{"formula": "CsNaPbF6", "sg": "P312", "xc": "LDA", "remark": "doubtful: it includes the strain energy of another functional's geometry", "E_f [eV atom⁻¹]": -2.6}
{"formula": "Ta2RuCoSi2", "sg": "R-3m", "xc": "LDA", "remark": "doubtful: it includes the strain energy of another functional's geometry", "E_f [eV atom⁻¹]": -0.2}